DFT results

According to HSE06 on r2SCAN geometries, a hydroxyl's O at an O vacancy holding two H (charge +2) in amorphous-phase In2O3 (remark: such values missed their lab check; a learned potential made the glass) has a size of the quadrupole coupling C_Q of ¹⁷O (mean over 7 sites) of 5.33 MHz, a size of the quadrupole coupling C_Q of ¹⁷O (lowest of 7 sites) of 4.75 MHz, a size of the quadrupole coupling C_Q of ¹⁷O (highest of 7 sites) of 5.87 MHz and a scatter (1σ) of the size of the quadrupole coupling C_Q of ¹⁷O (over 7 sites) of 0.39 MHz.
According to harmonic transition-state theory on RPBE//rev-vdW-DF2, Si3H8(ads) → SiH3SiH2SiH2(ads) + H(ads) on MoSi2(112) (tetragonal, Si termination, Cl precoverage 8.1 nm⁻²) (lateral cell area: 1.24 nm²) (remark: the layer has a lower arrangement that the search missed; the surface itself rearranges; the layer rearranges into a higher form than its reference, and a lower one may exist; may include a further rebuilding of the surface) has a log10 of the reaction probability per collision from the gas (300 °C, if the layer doesn't block it) of -27.1.
At the PW6B95-D3(BJ)//ωB97X-D3(BJ) level, the gas-phase protolysis MoHCp(CO)3 + N2H4 → Mo(NH2NH)Cp(CO)3 + H2 (remark: the same calculation in ωB97M-V missed its lab check on activation energies; part of the path wasn't followed, so the barrier may be higher) shows an activation enthalpy at 298 K (from separated reactants, singlet path) of 235.4 kJ/mol.
At the PBEsol on r2SCAN+rVV10 geometries level, a free-standing (101) film of 6 cation layers cut from tetragonal (P42/nmc) ZrO2 (indexed on a 3.6 × 3.6 × 5.2 Å cell, bare, doped with 2 Sc for Zr and 1 O vacancy per 45 Å² cell, dopants in the second cation layer) (remark: not checked against measurements; the doped film is only metastable) shows a solution energy (taking up bixbyite Sc2O3 and giving off monoclinic ZrO2) of 0.001 eV per Sc and a change on doping in the vacuum-level step (face near the dopants minus far face) of -0.85 eV.
According to HSE06, interstitial Pt in rock-salt PbSe (space group Fm-3m) (with the pure elements as reservoirs) (remark: a lower state may be missing; a hybrid suits this metal reservoir poorly; not checked against measurements) has a formation energy with Fermi level in mid gap of 0.92 eV, a most stable charge with Fermi level in mid gap of 0.00 e and a formation energy with Fermi level at valence band top (charge 0) of 0.92 eV.
At the r2SCAN level, an O atom (bonded to 3 Ga; 3.79 Å from the defect) at interstitial H (charge +1; as a hydroxyl; nearest metals Ga at 2.4 Å, Ga at 2.4 Å, Ga at 2.4 Å, Ga at 2.5 Å and Ga at 2.9 Å) in amorphous oxide of Ga and Zn in the atomic ratio 5:1 (remark: such values missed their lab check; a learned potential made the glass) shows a quadrupole coupling C_Q of ¹⁷O of 5.06 MHz and a field-gradient asymmetry η of 0.47.
At the RPBE on r2SCAN geometries level, a recoiling Sb atom in GaSb (space group F-43m) (bonded to 4 Ga, 144-atom cell at 0 K, kicked about 3° off [100], 52° from pointing at a bonded neighbour, on a line that passes 2.0 Å from the Ga atom 4.7 Å ahead, one trajectory after a recoil of 13.1 eV) (remark: not checked against measurements) shows a potential energy over the perfect crystal's (at the trajectory's highest frame) of 9.52 eV.
According to rev-vdW-DF2, the band of the C-C stretch of CH bonded to two C and Ru (mixed with the bend of CH bonded to two C and Ru; 3 modes per cell) at the reacting site before the step O-H* + O-Ru(EtCp)* → (O)2Ru* + EtCpH (earlier: Ru(EtCp)(dmpd) binds at O-H and loses dmpd as Hdmpd; dmpd = 2,4-dimethylpentadienyl) on OH-terminated amorphous SiO2 (4.1 OH nm⁻²) (A_cell = 1.5 nm²) (remark: not checked against measurements; one small patch, and a learned potential made the glass) has an infrared intensity (per cell, field normal to the surface) of 2.7 km/mol.